Task: estimate the DFT-r2SCAN result for bismuth incorporated on the aluminum sublattice in rhombohedral LaAlO3 [R-3c, rhombohedral] (charge 0, atom: Bi with 6 O at 2.19 to 2.20 Å, part of the defect).
Answer: ground-state Bader charge of Bi 1.90 e

Task: estimate the DFT-r2SCAN result for Bi interstitial in a-La2O3 (in the +2 charge state, mean over the most stable site of each cell) (remark: a learned potential made the glass; an electronic state is unsure).
Answer: Bi Bader charge 1.15 e and total magnetisation 1 Bohr magnetons